Formula; Symmetry; Theory; Remark; Result; lab value
Rb3TlO3; C2/m; r²SCAN; -; "calculated least direct gap 1.90 eV; calculated band gap with spin-orbit coupling 1.86 eV"; -
C₈H₂₄Cl₂N₂O; No. 15; HSE; -; "calculated least direct gap 6.93 eV; calculated band gap with spin-orbit coupling 6.90 eV"; -
quadruple perovskite AgCu₃V₄O₁₂; -; HSE; -; calculated least direct gap 1.24 eV; -
InAlI₄; No. 11; HSE; -; "calculated least direct gap 3.45 eV; calculated band gap with spin-orbit coupling 3.33 eV; calculated least direct gap with spin-orbit coupling 3.33 eV"; -
TlAc₂PuO₈; No. 10; HSE; -; calculated least direct gap 2.87 eV; -
NaInOSe; Pmc21; HSE; -; "calculated least direct gap 2.79 eV; calculated band gap with spin-orbit coupling 2.67 eV"; -
PaWO₄; No. 119; HSE; -; calculated least direct gap 1.91 eV; -
C₇H₅Br₂O₂Re; No. 11; HSE; -; "calculated least direct gap 2.87 eV; calculated band gap with spin-orbit coupling 2.57 eV; calculated least direct gap with spin-orbit coupling 2.84 eV"; -
C14H14IN3O2; P-1; HSE; -; "calculated least direct gap 4.34 eV; calculated band gap with spin-orbit coupling 4.29 eV; calculated least direct gap with spin-orbit coupling 4.35 eV"; -
PtSeS; No. 11; HSE; -; "calculated least direct gap 1.18 eV; calculated band gap with spin-orbit coupling 0.73 eV; calculated least direct gap with spin-orbit coupling 1.21 eV"; -
CH₆GeI₃N₃; No. 14; r2SCAN+rVV10; -; "calculated least direct gap 2.87 eV; calculated band gap with spin-orbit coupling 2.72 eV"; -
CsDyZnTe₃; No. 63; HSE; 4f levels left out; "calculated least direct gap 2.09 eV; calculated band gap with spin-orbit coupling 1.83 eV; calculated least direct gap with spin-orbit coupling 1.86 eV"; band gap = 2.12 eV (approximate value)